Computed values

When unstrained MnTe (α, NiAs type, P63/mmc) is measured, the density is 6.08 g/cm³ (293 K, X-ray unit cell volume). With PBE, we obtain for alpha-MnTe [P6₃/mmc] (-1% (0001) biaxial strain) a density of 6.430 g/cm³ and a strain normal to the (0001) plane of 0.897 %.